First-principles data

## Co4NiRu (C2/m, no. 12), on the lattice of RuIrCo4
HSE03 results
magnetic moment per atom: 1.84 μB/atom

## Ga4ScYLa2 (P4/mmm, no. 123)
DFT-r2SCAN results
E_form: -0.65 eV per atom

## C6H11AuCl2S3 (P2_12_12_1, no. 19), +1% uniaxial strain along [001]
HSE06+D3 results
electron effective mass: 2.24 m_0

## Rh6NdGe4 (P-6m2, no. 187), at 16 GPa
DFT-PBEsol results
remark: doubtful
real part of the complex refractive index at 589 nm: 3.512
extinction coefficient at 589 nm: 3.102